{"compound": "trigonal MnO₆PbTe", "space_group": "P312", "system": "(11-20) face, 7.7 Å thick film", "method": "r2SCAN", "remark": "not the ground state", "electron affinity (EA) [eV]": 5.21}
{"compound": "monoclinic BiCs₂LaSe₄", "space_group": "P2/m", "system": "germanium replacing bismuth, substitution level 1/4", "method": "RS-DDH", "computed largest energy gap near the Fermi level [eV]": 1.377, "computed energy gap between occupied and unoccupied states [eV]": 0.680, "total spin magnetic moment of the cell [μ_B]": 1, "highest spin moment of any atom [μ_B]": 0.148}